Computed values

## Bi(IO3)2Cl (space group P-3)
r2SCAN, averaged at 300 K results
average hole effective mass: 7.23 m_0

## TlGaF6 (space group P312)
r2SCAN, averaged at 300 K results
average hole effective mass: 3.43 m_0